formula & case & theory & remark & etch product desorption energy [eV] \\
\hline
HfF4(100) & reaction Hf(OiPr)4* → Hf vacancy + Hf(OiPr)4(g) at a top Hf atom (originally bonded to 6 F), 1.52 nm² cell & rev-vdW-DF2//r2SCAN+rVV10 & not checked against measurements; a state may be metastable & 3.53 \\